Calculated properties

Within SCAN, rock-salt NaCl [Fm-3m] is found to have a calculated band gap of 5.97 eV. As measured, it has a band gap of 8.8 eV (cubic).

Within HSE06 hybrid DFT, wurtzite BeSe [P63mc] is found to have a calculated band gap of 4.11 eV. Experimentally, BeSe (F-43m) has a band gap of 4.2 eV.